DFT results

- Ag7Al (Pmmm): DFT (r2SCAN) energy of formation -0.02 eV per atom
- trigonal Mn3STe2 (P3m1): DFT (r2SCAN) (remark: doubtful: it includes the strain energy of another functional's geometry) energy of formation -0.65 eV per atom
- VAlF5 (Immm): LAK (remark: doubtful: it includes the strain energy of another functional's geometry) energy of formation -3.64 eV per atom
- tetragonal Co2TiSi2 (cobalt titanium silicide) (I4/mmm): DFT (r2SCAN) energy of formation -0.57 eV per atom
- LaCu (P63/mmc): DFT (r2SCAN) energy of formation -0.12 eV per atom
- hexagonal Zr4PbC2Se (P-6m2): hybrid DFT (HSE06) energy of formation -1.12 eV per atom
- monoclinic Pd-Ag compound Pd4Ag5 (C2/m): vdW-DF energy of formation -0.06 eV per atom
- tetragonal U-Rh-Pb compound URh2Pb2 (I4/mmm): DFT (PBEsol) energy of formation 0.32 eV per atom
- tetragonal Sc-Rh-Pt-Sn compound ScRhPtSn (I-4m2): PET-OMAD-S (machine-learned potential) energy of formation -0.90 eV per atom
- orthorhombic ordered NbW0.5Mo0.5Se4 (Pmm2): rev-vdW-DF2 energy of formation -0.73 eV per atom
- orthorhombic Cu2ZnGeS2Se2 (Fmm2): MS2 (remark: doubtful: it includes the strain energy of another functional's geometry) energy of formation -0.35 eV per atom
- Hf3SSe3Te2 (Cm): r2SCAN+rVV10 (remark: doubtful: it includes the strain energy of another functional's geometry) energy of formation -1.40 eV per atom
- orthorhombic Co-Ni-Ru compound Co5Ni3Ru2 (Amm2): DFT (r2SCAN) (remark: doubtful: it includes the strain energy of another functional's geometry) energy of formation 0.11 eV per atom
- tetragonal TaWNb2Si4Sb4 (I4mm): rev-vdW-DF2 (remark: doubtful: it includes the strain energy of another functional's geometry) energy of formation -0.27 eV per atom
- tetragonal Ta-W compound TaW7 (P4/mmm): PET-OMat-S (machine-learned potential) energy of formation -0.05 eV per atom
- monoclinic Sc6TeSe4 (C2/m): BEEF-vdW (remark: doubtful: it includes the strain energy of another functional's geometry) energy of formation -1.28 eV per atom
- BaMgAg2Au3 (C2): DFT (LDA) (remark: doubtful: it includes the strain energy of another functional's geometry) energy of formation -0.41 eV per atom
- trigonal Pb3Au2Zn2P4 (lead gold zinc phosphide) (P-3m1): hybrid DFT (HSE06) (remark: doubtful: it includes the strain energy of another functional's geometry) energy of formation -0.06 eV per atom
- tetragonal Mo-Pt compound MoPt5 (P4/mmm): DFT (PBEsol) energy of formation -0.17 eV per atom
- IrPdSi (P4/nmm): DFT (PBEsol) energy of formation -0.37 eV per atom
- monoclinic Al3BNAs3 (Cm): DFT (r2SCAN) energy of formation -0.36 eV per atom
- orthorhombic LiVPO5 (Aem2): DFT (PBEsol) energy of formation -2.39 eV per atom
- CoRu2Pd (P4/mmm): DFT (r2SCAN) (remark: doubtful: it includes the strain energy of another functional's geometry) energy of formation 0.25 eV per atom
- cubic NbAlF3 (niobium aluminum fluoride) (Pm-3m): DFT (r2SCAN) energy of formation -1.59 eV per atom
- trigonal InB2NAs2 (P3m1): DFT (r2SCAN) energy of formation 0.14 eV per atom
- trigonal CsCuIrCl6 (cesium copper iridium chloride) (P312): DFT (PBEsol) energy of formation -0.89 eV per atom
- Cs2AgPbBr5Cl (I4mm): PBEsol+D3(BJ) (remark: doubtful: it includes the strain energy of another functional's geometry) energy of formation -1.36 eV per atom
- rhombohedral BaRa2In3Si3H3 (R3): rMS-RPBEl energy of formation -0.27 eV per atom
- ErCr5Si3 (Cmcm): DFT (PBE) energy of formation -0.25 eV per atom
- monoclinic Cd3SnSi2O8 (C2/m): DFT (PBEsol) energy of formation -1.72 eV per atom
- trigonal AuAgF6 (gold silver fluoride) (P-3): SevenNet-l3i5+D3(BJ) (machine-learned potential) (remark: doubtful: it relaxed to a cell whose proportions differ from the given one's by over 8%) energy of formation -1.00 eV per atom
- monoclinic Cu-Ag compound Cu8Ag3 (C2/m): TM (remark: doubtful: it includes the strain energy of another functional's geometry) energy of formation 0.10 eV per atom